We ran RPBE ΔSCF on r2SCAN+rVV10 geometries on a surface Cu atom (bonded to 8 Cu, and to Cl and Si of the adsorbate; 0.1 Å above the adsorbate-free surface's top heavy atom; one of 2 alike) beside reacted SiHCl3 (split into Cl2HSi (on Cu) and Cl (on Cu)) on bare Cu(100) (coverage 0.99 per nm²) (remark: its lab check passed, but had no case like this; other products may be lower) and found that its Cu 2p3/2 BE (vs. E_F, one-point calibration to experiment) is 932.65 eV and its Cu 2p3/2 chemical shift referenced to the substrate's own Cu 2p3/2 line is -0.16 eV.